Computed values

| Compound | Space group | Theory | Result |
|---|---|---|---|
| BaSrZn2Ge2 | P-6m2 | PBE | second-order elastic constant C33 70.60 GPa; second-order elastic constant C44 22.56 GPa |
| ordered In0.5Ga0.5N | P-4m2 | PBE | second-order elastic constant C33 202.7 GPa; second-order elastic constant C44 100.9 GPa; polycrystalline Poisson's ratio ν (Hill average) 0.284; estimated Vickers hardness (empirical correlation) 10.83 GPa; polycrystalline longitudinal sound velocity 6.101 km s⁻¹; transverse wave speed c_T in a polycrystalline solid 3.350 km s⁻¹ |
| ordered NiS0.5Se0.5 | P-6m2 | PBE | second-order elastic constant C33 179.8 GPa; second-order elastic constant C44 3.60 GPa |
| θ-TaN | P-6m2 | PBE | second-order elastic constant C33 809.8 GPa; second-order elastic constant C44 235.1 GPa; polycrystalline Poisson's ratio ν (Hill average) 0.213; polycrystalline longitudinal sound velocity 6.680 km s⁻¹; transverse wave speed c_T in a polycrystalline solid 4.034 km s⁻¹; Debye temperature from elastic constants 598.5 K |